Within r2SCAN, with independent particles, thiospinel CuTi2S4 [Fd-3m] is found to have a film extinction coefficient at 248 nm of 1.88 and a real part of the film's complex refractive index at 248 nm of 2.18.

Ca2FeIrO6 double perovskite was studied in r2SCAN with the gap of HSE06, with independent particles, where its film extinction coefficient at 248 nm equals 1.20 and its real part of the film's complex refractive index at 248 nm equals 1.90.

Ba2 Np1 O5 [C2/c] was studied in r2SCAN with the gap of HSE06, with independent particles, where its film extinction coefficient at 248 nm equals 0.03 and its real part of the film's complex refractive index at 248 nm equals 2.40.

Cd1 Cu1 Pd2 [I4/mmm] was studied in r2SCAN, with independent particles, where its film extinction coefficient at 248 nm equals 1.79 and its real part of the film's complex refractive index at 248 nm equals 1.45.

Within r2SCAN, with independent particles, MgSb [P4/nmm] is found to have a film extinction coefficient at 248 nm of 2.75 and a real part of the film's complex refractive index at 248 nm of 1.30.

Within r2SCAN+rVV10 with the gap of HSE06, with independent particles, Ir1 Sn1 Te1 [P2_1/c] is found to have a film extinction coefficient at 248 nm of 2.91 and a real part of the film's complex refractive index at 248 nm of 2.55.

barium nickel tantalate (Ba3NiTa2O9) [P-3m1] was studied in r2SCAN with the gap of HSE06, with independent particles, where its film extinction coefficient at 248 nm equals 0.00 and its real part of the film's complex refractive index at 248 nm equals 2.35.

Ti3Ir2In3 [P-62m] was studied in r2SCAN, with independent particles, where its film extinction coefficient at 248 nm equals 3.11 and its real part of the film's complex refractive index at 248 nm equals 1.77.

Within r2SCAN with the gap of HSE06, with independent particles, Bi2 O2 Sr2 Te3 [C2/m] is found to have a film extinction coefficient at 248 nm of 1.75 and a real part of the film's complex refractive index at 248 nm of 1.32.

Within r2SCAN with the gap of HSE06, with independent particles, Cs2 Mn1 Te2 [Ibam] is found to have a film extinction coefficient at 248 nm of 1.07 and a real part of the film's complex refractive index at 248 nm of 2.29.

Within r2SCAN+D4, with independent particles, As8 Se3 [R-3m] is found to have a film extinction coefficient at 248 nm of 2.87 and a real part of the film's complex refractive index at 248 nm of 1.36.

Within r2SCAN, with independent particles, Ni2GaO4 [Fd-3m] is found to have a film extinction coefficient at 248 nm of 0.70 and a real part of the film's complex refractive index at 248 nm of 2.48.